First-principles data

crystal	symmetry	case	method	remark	highest zone-center phonon [cm⁻¹]
C₁₆H₁₀O₄S₁₀	P1̄	under 1 GPa	r2SCAN+D3(BJ)	without LO-TO splitting	3196